Computed values

We ran ωB97M-V//ωB97X-D3(BJ) on the gas-phase reaction e + InH3(C2H4) → C2H4⁺ + InH3 + 2e (remark: not checked against measurements) and found that its Eth (thermochemical, 0 K) is 10.56 eV.
We ran a collision-limit estimate on PBE0-D3(BJ) on the gas-phase reaction RhCp(vtms)(CO) → RhCp(CO) + SiMe3(vinyl) (vtms: vinyltrimethylsilane) (remark: not checked against measurements; a ground state's spin is unsure) and found that its log10 of an upper bound on the high-pressure rate constant in s⁻¹ at 200 °C is -2.5, its log10 of an upper bound on the high-pressure rate constant in s⁻¹ at 300 °C is 1.5 and its log10 of an upper bound on the high-pressure rate constant in s⁻¹ at 400 °C is 4.4.